First-principles data

r²SCAN+rVV10 with HSE06 band edges predicts that a Sb_P center in ordered InAs0.25P0.75 [P-43m, cubic] (ordered alloy, at the chemical-potential limit that minimizes the defect formation energy, μ_Sb = -0.41 eV and μ_P = -0.7 eV referenced to the elements) (remark: not checked against measurements) has an energy of formation for net charge 0 with the electron chemical potential at the VBM of 0.28 eV and an energy of defect formation with the Fermi level at the gap centre of 0.28 eV.